Simulation summary

According to PET-MAD-S 1.6 (machine-learned potential), Sc5Ru4In (space group P4/mmm) has a min. optical phonon freq. at Γ (imag. as negative) of 47.56 cm-1.
According to SevenNet-l3i5 (machine-learned potential), LaPTe (space group Pnma) has a min. optical phonon freq. at Γ (imag. as negative) of 36.22 cm-1.
At the DFT (PBEsol) level, Ni5Ga2Si (space group I4/mmm) shows a min. optical phonon freq. at Γ (imag. as negative) of 136.3 cm-1.
At the DFT (PBEsol) level, La8AuZn2 (space group C2/m) shows a min. optical phonon freq. at Γ (imag. as negative) of 21.20 cm-1.